| Crystal | Space group | System | Theory | Result |
|---|---|---|---|---|
| Ta5CN4 | P-6m2, no. 187 | - | optB88-vdW | D(E) averaged from about 0.4 eV below to about 0.4 eV above E_F 0.319 states/eV per atom |
| MgAu6Ge | P4/mmm, no. 123 | As dopant on a Ge site (AsGe), site fraction 1/4 | r²SCAN | D(E) averaged from about 0.4 eV below to about 0.4 eV above E_F 0.317 states/eV per atom |
| WVO4 | P-421m | Nb substituting for W, 12.5% Nb | r²SCAN | D(E) averaged from about 0.4 eV below to about 0.4 eV above E_F 0.306 states/eV per atom; spin polarization near E_F 64.64 %; maximum atom-resolved spin moment 1.872 μ_B |
| Ti3Pd5 | P4/mmm, no. 123 | Na dopant on a Ti site (NaTi) (next to 10 Pd and 4 Ti), site fraction 1/12 | r²SCAN | D(E) averaged from about 0.4 eV below to about 0.4 eV above E_F 0.740 states/eV per atom |
| ordered Cd0.5Hg0.5As2 | F222, no. 22 | - | PBEsol | D(E) averaged from about 0.4 eV below to about 0.4 eV above E_F 0.129 states/eV per atom; ΔE_mix vs. I4122 CdAs2 and I4122 HgAs2 5.563 meV per atom |
| Co2Ni2Si3Ge5 | Cm | neutral Ge-on-Si antisite (site 2 of 3), 36-atom cell | BEEF-vdW | D(E) averaged from about 0.4 eV below to about 0.4 eV above E_F 0.298 states/eV per atom |
| CaTaGe | P4/nmm, no. 129 | neutral vacant Ta site (VTa), calculated in a cell of 24 atoms | r²SCAN | D(E) averaged from about 0.4 eV below to about 0.4 eV above E_F 0.646 states/eV per atom |
| Y2Cu2Se | P-6m2, no. 187 | - | r²SCAN | D(E) averaged from about 0.4 eV below to about 0.4 eV above E_F 0.570 states/eV per atom |
| cubic TiAl3 | - | - | r²SCAN | D(E) averaged from about 0.4 eV below to about 0.4 eV above E_F 0.502 states/eV per atom |
| Zr4MoIr3 | I4/mmm, no. 139 | neutral vacant Zr site (VZr), calculated in a cell of 32 atoms | PBEsol | D(E) averaged from about 0.4 eV below to about 0.4 eV above E_F 0.487 states/eV per atom |
| Y2Ni6Al3Tl | C2/m, no. 12 | - | LDA | D(E) averaged from about 0.4 eV below to about 0.4 eV above E_F 0.763 states/eV per atom |
| LaNiGeN | P4/nmm, no. 129 | neutral Ni antisite on the Ge site (NiGe), calculated in a cell of 32 atoms | HSEsol | D(E) averaged from about 0.4 eV below to about 0.4 eV above E_F 0.319 states/eV per atom |
| Nb3W5 | Im-3m | neutral W vacancy (next to 6 Nb and 2 W), 32-atom cell | TM | D(E) averaged from about 0.4 eV below to about 0.4 eV above E_F 0.652 states/eV per atom |
| Nb3Au | P4/mmm, no. 123 | Cu dopant on an Au site (CuAu), site fraction 1/8 | HSE06 | D(E) averaged from about 0.4 eV below to about 0.4 eV above E_F 0.740 states/eV per atom |
| Ca3Pt2Rh2Ge4 | Immm, no. 71 | neutral vacant Pt site (VPt), calculated in a cell of 33 atoms | r2SCAN+D3(BJ)-ATM | D(E) averaged from about 0.4 eV below to about 0.4 eV above E_F 0.385 states/eV per atom |
| La2RhAu3Zn4 | P-4m2, no. 115 | - | HISS | D(E) averaged from about 0.4 eV below to about 0.4 eV above E_F 0.449 states/eV per atom |